Within DFT (LDA), a neutral vacant C site in C3 Ge1 Si4 (P4̄3m) (relative to the pure elements, supercell of 32 atoms) (remark: doubtful: it includes the strain energy of another functional's geometry) is found to have a defect formation enthalpy ΔH_f of -0.8 eV.
Within PET-OMat-S (machine-learned potential), a neutral vacant Si site in cubic rhodium silicide (P2₁3) (Si-rich environment, 32 atoms per supercell) is found to have a defect formation enthalpy ΔH_f of 1.3 eV.
A neutral vacant N site (next to 2 Hf and 4 Ti) in Hf1 N2 Ti1 (Pmmn) (relative to the pure elements, supercell of 32 atoms) was studied in DFT-PBE (remark: doubtful: it includes the strain energy of another functional's geometry), where its defect formation enthalpy ΔH_f equals 3.4 eV.
Within PET-OMAD-S (machine-learned potential), a neutral vacant Se site (site 2 of 3) in Cd5 S3 Se3 Zn1 (P3m1) (relative to the pure elements, supercell of 48 atoms) is found to have a defect formation enthalpy ΔH_f of 2.5 eV.
Within DFT-PBEsol, a neutral vacant Hf site in Hf1 Mo1 Pb2 S4 (P6̄m2) (relative to the pure elements, supercell of 32 atoms) is found to have a defect formation enthalpy ΔH_f of 4.5 eV.
Neutral antisite C on the Si sublattice in C2 Si1 Ti1 (P6₃mc) (relative to the pure elements, supercell of 32 atoms) was studied in revPBE (remark: doubtful: it includes the strain energy of another functional's geometry), where its defect formation enthalpy ΔH_f equals 4.4 eV.
Within r2SCAN+rVV10, the neutral O self-interstitial in Ba1 O8 P2 Sn1 (C2/m) (relative to the pure elements, supercell of 36 atoms) is found to have a defect formation enthalpy ΔH_f of 2.0 eV.
The neutral O self-interstitial in Ge1 O6 Si2 (C2) (relative to the pure elements, supercell of 36 atoms) was studied in RPBE (remark: doubtful: it includes the strain energy of another functional's geometry), where its defect formation enthalpy ΔH_f equals 2.2 eV.
Neutral antisite Ga on the Sb sublattice in zinc-blende gallium antimonide (F4̄3m) (Sb-rich environment, 32 atoms per supercell) was studied in PBE+D3(BJ) (remark: doubtful: it includes the strain energy of another functional's geometry), where its defect formation enthalpy ΔH_f equals 1.1 eV.
A neutral vacant Se site in Cd1 S2 Se1 Zn2 (P3m1) (relative to the pure elements, supercell of 24 atoms) was studied in DFT-PBEsol, where its defect formation enthalpy ΔH_f equals 3.5 eV.
A neutral vacant Ga site (site 4 of 4) in Bi5 Ga6 Sb1 (Pmm2) (relative to the pure elements, supercell of 24 atoms) was studied in PET-MAD-S 1.6 (machine-learned potential), where its defect formation enthalpy ΔH_f equals 1.3 eV.
Within MACE-MPA-0 (machine-learned potential), a neutral Ge vacancy in GeSnO4 (Cmmm) (24-atom cell, from the pure elements) is found to have a defect formation enthalpy ΔH_f of 11.0 eV.
Within rev-vdW-DF2, a neutral vacant Mg site (9-fold site) in Ag1 Mg1 Y1 (P31m) (relative to the pure elements, supercell of 27 atoms) (remark: doubtful: it includes the strain energy of another functional's geometry) is found to have a defect formation enthalpy ΔH_f of 0.6 eV.
Within DFT-PBEsol, a neutral vacant Sn site in Si7 Sn1 (R3) (Si-rich environment, 32 atoms per supercell) is found to have a defect formation enthalpy ΔH_f of 2.8 eV.
A neutral vacant Hf site in Hf1 Ir2 Si4 Ti1 (Pm) (relative to the pure elements, supercell of 32 atoms) was studied in r2SCAN+D3(BJ)-ATM, where its defect formation enthalpy ΔH_f equals 1.3 eV.
A neutral vacant Ca site in Ca1 Sr1 (P4/mmm) (Sr-rich environment, 32 atoms per supercell) was studied in DFT-PBEsol, where its defect formation enthalpy ΔH_f equals 1.0 eV.
Within MACE-MPA-0 (machine-learned potential), a neutral vacant Co site (site 2 of 2) in Co3 Ni1 Si8 (Cmmm) (relative to the pure elements, supercell of 24 atoms) is found to have a defect formation enthalpy ΔH_f of 2.9 eV.
A neutral vacant C site (next to 4 Hf and 2 Ta) in C2 Hf1 Ta1 (P4/mmm) (relative to the pure elements, supercell of 32 atoms) was studied in DFT-PBEsol, where its defect formation enthalpy ΔH_f equals 1.3 eV.
The neutral Ag self-interstitial in Ag1 Au2 (Immm) (Ag-rich environment, 27 atoms per supercell) was studied in DFT-PBEsol (remark: doubtful), where its defect formation enthalpy ΔH_f equals 5.5 eV.
Neutral antisite Sn on the Se sublattice in S1 Se1 Sn1 (Imma) (relative to the pure elements, supercell of 24 atoms) was studied in DFT-r2SCAN, where its defect formation enthalpy ΔH_f equals 1.6 eV.
A neutral interstitial Li atom in Al2 Ga1 N3 (P3m1) (relative to the pure elements, supercell of 24 atoms) was studied in PBE+D3(BJ) (remark: doubtful: it includes the strain energy of another functional's geometry), where its defect formation enthalpy ΔH_f equals 2.2 eV.
Within DFT-PBE, neutral antisite Ru on the Nb sublattice in Al1 Nb1 Ru2 (P4/mmm) (relative to the pure elements, supercell of 32 atoms) is found to have a defect formation enthalpy ΔH_f of 1.3 eV.
The neutral N self-interstitial in Hf1 N3 Ti1 Zr1 (P3m1) (biaxially strained by +1.5% in the (0001) plane, supercell of 24 atoms, pure-element chemical potentials) was studied in PET-OMAD-S (machine-learned potential), where its defect formation enthalpy ΔH_f equals 3.4 eV.
A neutral Se-on-S antisite (site 2 of 3) in Cd3ZnS3Se (P3m1) (32-atom cell, from the pure elements) was studied in DFT-PBE, where its defect formation enthalpy ΔH_f equals 0.1 eV.